When Bi1 Se1 Te1 Tl1 (space group R3m) is calculated with PBEsol, the formation energy is -0.34 eV atom⁻¹.